Q: What does r2SCAN+rVV10 give for Ti-site-substituted CaTiO$_{3}$ in the perovskite structure (6 Sn per 8 f.u.) (space group P21, single quasi-random configuration, relaxed stress-free cell) (remark: not checked against measurements)?
A: The O contribution to the valence band maximum is 0.94, the O-projected weight of the conduction band edge is 0.40, the Sn-projected weight of the conduction band edge is 0.30, the Ti-projected weight of the conduction band edge is 0.24 and the Ca-projected weight of the conduction band edge is 0.06.

Q: What does r2SCAN+rVV10 give for anatase-type TiO$_{2}$ with Ge occupying 7 of the Ti sites in 8 formula units (single stress-free SQS cell, P$\bar{4}$2m) (remark: not checked against measurements)?
A: The O contribution to the valence band maximum is 0.97, the Ge-projected weight of the conduction band edge is 0.58 and the O-projected weight of the conduction band edge is 0.40.

Task: estimate the r2SCAN+rVV10 result for rutile-structured TiO$_{2}$ with 2 scandium substituted for titanium and 1 missing oxygen atom per 8 formula units (epitaxial (110) film at 0% biaxial strain, lowest in energy of the configurations tested, Imm2) (remark: not checked against measurements; for one orientation of the dopants).
Answer: O contribution to the valence band maximum 0.99, Ti-projected weight of the conduction band edge 0.90 and O-projected weight of the conduction band edge 0.08

Task: estimate the r2SCAN+rVV10 result for rutile-structured TiO$_{2}$ with 1 beryllium substituted for titanium and 1 missing oxygen atom per 12 formula units (most stable arrangement identified, P1 cell fully relaxed at 0 GPa) (remark: not checked against measurements).
Answer: O contribution to the valence band maximum 0.97, Ti-projected weight of the conduction band edge 0.95 and O-projected weight of the conduction band edge 0.05